{"compound": "RuSi", "space_group": "Pm-3m", "system": "W migration by the vacancy mechanism, on Ru's site, paired with a vacancy of Ru, rich limits set by the pure elements or spontaneous vacancies, ignoring other compounds", "method": "PBEsol on r2SCAN geometries", "remark": "the same calculation in r2SCAN missed its lab check; may not be converged with the cell's size; diffusion in real samples may be far faster", "activation energy for diffusion including vacancy formation in the ruthenium-rich limit [eV]": 5.27, "activation energy for diffusion including vacancy formation in the silicon-rich limit [eV]": 4.35}